Simulation summary

Rb2TaSCl5 [I4mm] by rev-vdW-DF2 → lowest zone-center optical phonon frequency (negative if imaginary) 32.87 cm-1
MgZnSe2 [P-4m2, no. 115], under +2.25% shear between [100] and [001] by DFT-PBEsol → lowest zone-center optical phonon frequency (negative if imaginary) 69.44 cm-1, average lattice thermal conductivity at 300 K 12.31 W/(m·K), κ_lat ⊥ c at 300 K 13.08 W/(m·K), κph ∥ c at 300 K 10.76 W/(m·K), isotropic average of the lattice thermal conductivity tensor at 300 K in the absence of isotopic disorder 12.90 W/(m·K)